ErBi2O4I (space group P4/mmm) by r²SCAN => shear modulus G 43 GPa, Young's modulus (Y) 108 GPa
thallium bismuth disulfide (space group R-3m) by r2SCAN+rVV10 => shear modulus G 25 GPa, Young's modulus (Y) 64 GPa
Zr-Ni-Bi compound Zr6NiBi2 (space group P-62m) by r²SCAN => shear modulus G 60 GPa, Young's modulus (Y) 154 GPa
Zr2GeTe (space group P63/mmc) by PBEsol => shear modulus G 57 GPa, Young's modulus (Y) 147 GPa